| Formula | Symmetry | System | Functional | Remark | Result | measured |
|---|---|---|---|---|---|---|
| Ca2PN3 | Cmce | - | r2SCAN+U+rVV10 | - | bulk elastic modulus 133 GPa | - |
| Th2PbC | P63/mmc | (10-11) surface | r2SCAN | - | surface energy per unit area 1.1 J/m² | - |
| germanium(II) telluride | Pnma | - | r2SCAN+D4 | - | lattice thermal conductivity along the a axis at 300 K from the Boltzmann transport equation with r2SCAN 0.87 W/(m K); b-axis lattice thermal conductivity at 300 K from the Boltzmann transport equation with r2SCAN 5.97 W/(m K); c-axis κ_lat at 300 K from first-principles Boltzmann transport (r²SCAN) 2.20 W/(m K); four-phonon contribution to the total scattering rate of heat-carrying phonons at 300 K (BTE, r2SCAN) 20.0 %; thermal-conductivity-weighted median phonon mean free path at 300 K from r2SCAN BTE calculations 20.4 nm; directionally averaged lattice thermal conductivity κl at 300 K for a monoisotopic composition (Peierls–Boltzmann equation, r2SCAN) 3.14 W/(m K) | GeTe (R3m): thermal conductivity = 8 W/(m K) (300 K); GeTe (rhombohedral, R3m): thermal conductivity = 8 W/(m K) (300 K, total, p-type with high carrier concentration) |
| Ba3Ir(CN)3 | P6_3/m | - | r2SCAN, without spin-orbit coupling, over all directions | - | electron effective mass m* 0.64 m₀ | - |
| HgZn3Se4 | Pmn21 | - | AMSET without the carriers' screening of phonons (r2SCAN's bands fitted to HSE06's, with spin-orbit coupling) | - | μh (AMSET, 600 K) 9 cm2/V·s; p-type PF_max (AMSET, 600 K) 6.7 μW/(cm K²); S (AMSET, p = 10¹⁹ cm⁻³, T = 600 K) 392 μV K⁻¹; figure of merit zT at 600 K and optimal hole doping, using an assumed value of κl 0.30; AMSET hole mobility along the second-best axis at 600 K 9 cm2/V·s; hole POP scattering rate at 600 K (undoped crystal) 208.7 per ps | - |
| Ag2HgSnTeS3(011) surface | P1 | - | r2SCAN | perhaps lowered by a distortion | surface energy per unit area 0.2 J/m² | - |
| Fe5Co24 | I-43m | - | r2SCAN, quasi-harmonic to first order | - | r2SCAN-calculated average linear thermal expansivity at T = 300 K 11.7 ×10⁻⁶ K⁻¹; average linear thermal expansion coefficient from 300 to 1000 K calculated with r2SCAN 12.6 ×10⁻⁶ K⁻¹; Grüneisen γ (300 K, r²SCAN) 2.09; (∂P/∂T)_V at 300 K (r2SCAN) 7.35 MPa/K | - |
| Ti2Ni-type Mg2Pd(111) surface | - | - | r2SCAN | - | surface energy per unit area 1.0 J/m² | - |
| Mg2GeSiAs4 | I-4 | - | r2SCAN | - | magnetic moment per atom 0.0 μ_B/atom | - |
| disilicon dinitride oxide | Cmc2_1 | - | r2SCAN+rVV10 | - | bulk elastic modulus 126 GPa | - |
| GaSn2Bi | I-42d | - | r2SCAN+rVV10 | - | D_calc 6.44 g/cm3; formation energy with respect to competing phases 52 meV per atom; crystal binding energy relative to isolated atoms 3.08 eV atom⁻¹; DOS at EF 0.09 per eV per atom | - |
| Ti2CN | R-3m | - | r2SCAN, from the optical spectrum | - | Drude plasma frequency 6.35 eV | - |
| ZrSn2 | Fddd | - | r2SCAN, from the optical spectrum | - | Drude plasma frequency 4.75 eV | - |
| Sc2SiTe | I4_1/amd | temperature: 300 | Boltzmann equation in the hybrid HSE06 | without scattering by electrons; metallic, and in good metals electrons carry most of the heat; the lattice part leaves out scattering by electrons, so may be too high | HSE06 lattice thermal conductivity κ_lat at 300 K, averaged over x, y and z 10.71 W/(m K); phonon thermal conductivity κph in the direction where it is lowest, from the Boltzmann equation with HSE06 at 300 K 6.57 W/(m K); κL anisotropy (max/min) at 300 K from the HSE06 phonon BTE 1.94 | - |
| PbZrO4 | P2/c | - | r2SCAN | - | pressure derivative of the highest zone-centre vibrational frequency 5.92 cm⁻¹ per GPa; mode Grüneisen parameter of the highest-frequency zone-center phonon 1.24; pressure shift rate dν/dP of the highest-wavenumber Raman band 5.92 cm⁻¹ per GPa; lowest mode Grüneisen parameter among Γ-point phonons above 50 cm⁻¹ -6.00; B (hydrostatic compression) 146 GPa; maximum phonon frequency ω_max at the Gamma point (no NAC) 693 cm⁻¹ | - |
| BeAs2 | I4_122 | - | r2SCAN+rVV10 | - | theoretical Eg 1.2 eV | - |